formula, symmetry, functional, result
CuMnF4, I4/mcm, HSE, calculated least direct gap 4.04 eV; density 4.70 g/cm³
iron vanadium oxide Fe₂V₃O₈, Cmc2₁, r2SCAN+U+rVV10, calculated least direct gap 0.57 eV
half-Heusler VRuSb, -, HSE, calculated least direct gap 1.79 eV
barium cerium tantalum oxide Ba₂CeTaO₆, C2/m, r2SCAN+U, calculated least direct gap 1.05 eV